1. tungsten ruthenium oxide (WRuO4) (space group Cmmm), (100) facet, 13.6 Å slab: DFT (PBE) surface energy 1.21 J/m2
2. Be3ZnS2Se2 (space group R3m), (11-20) facet, 3.6 Å slab: PET-OMat-S (machine-learned potential) surface energy 0.23 J/m2
3. GeC (space group R-3m), (11-20) facet, 9.8 Å slab: CHGNet 0.3.0 (machine-learned potential) surface energy 0.40 J/m2
4. 1H-CaAlSi, (11-20) facet, 4.2 Å slab: DFT (PBE) surface energy 1.01 J/m2
5. herzenbergite (SnS), (010) facet, 8.0 Å slab: PBE+rVV10L (remark: doubtful: it includes the strain energy of another functional's geometry) surface energy 0.51 J/m2
6. intermetallic Pd2Au (space group Cmcm), (001) facet, 5.9 Å slab: revPBE (remark: doubtful: it includes the strain energy of another functional's geometry) surface energy 1.22 J/m2
7. PtNiSi2 (space group Pmc21), (010) surface, 5.9 Å film: PET-OMat-S (machine-learned potential) surface energy 1.83 J/m2
8. cesium oxide (Cs2O) (space group R-3m), (11-20) facet, 10.7 Å slab: PBE+D3(BJ) (remark: doubtful: it includes the strain energy of another functional's geometry) surface energy 0.25 J/m2
9. tetrataenite (NiFe), (110) facet, 5.3 Å slab: DFT (PBEsol) surface energy 2.74 J/m2
10. intermetallic TiW7 (space group Cmmm), (010) facet, 8.9 Å slab: DFT (r2SCAN) surface energy 3.36 J/m2
11. TiTaGe2Si2 (space group C2), (100) surface, 8.5 Å film: DFT (r2SCAN) surface energy 1.73 J/m2
12. scandium indium nitride (ScIn2N3) (space group Cmc21), (100) facet, 5.3 Å slab: PET-OMat-S+D3(BJ) (machine-learned potential) surface energy 1.68 J/m2
13. rutile GeO2, (100) facet, 13.3 Å slab: SevenNet-l3i5 (machine-learned potential) surface energy 0.79 J/m2
14. intermetallic Li2AgCd (space group F-43m), (110) facet, 6.9 Å slab: SevenNet-0 (machine-learned potential) surface energy 0.59 J/m2
15. BaHfO2 (space group R3m), (11-20) surface, 3.7 Å film: DFT-LDA (remark: doubtful) surface energy 0.40 J/m2
16. Ni2AsBi (space group P-6m2), (11-20) surface, 3.8 Å film: DFT (r2SCAN) surface energy 0.48 J/m2
17. iron chloride (FeCl2) (space group P42/mnm), (100) facet, 11.9 Å slab: MACE-MPA-0 (machine-learned potential) (remark: not the ground state) surface energy -0.07 J/m2
18. Hf2CSi (space group Pmn21), (100) facet, 4.8 Å slab: r2SCAN+rVV10+SOC (remark: doubtful: it includes the strain energy of another functional's geometry) surface energy 2.73 J/m2
19. intermetallic Ni3Al4 (space group C2/m), (001) facet, 4.6 Å slab: DFT (PBE) surface energy 1.28 J/m2
20. β-Ge3N4 (space group P63/m), (0001) facet, 7.8 Å slab: DFT (r2SCAN) surface energy 2.29 J/m2
21. B2 NiAl (space group Pm-3m), (101) surface, 12.2 Å film: MEAM (force field) surface energy 1.65 J/m2
22. HfSnS4 (space group Imma), (110) surface, 5.2 Å film: DFT (r2SCAN) surface energy 0.43 J/m2
23. indium aluminum oxide (InAlO3) (space group Cc), (010) facet, 12.1 Å slab: DFT (PBEsol) surface energy 1.30 J/m2
24. low quartz (SiO2), (0001) facet, 16.4 Å slab: MACE-MPA-0 (machine-learned potential) surface energy 2.18 J/m2; vs experimental value: SiO2 (quartz, P3121): mean surface energy 0.78 J/m² (powder)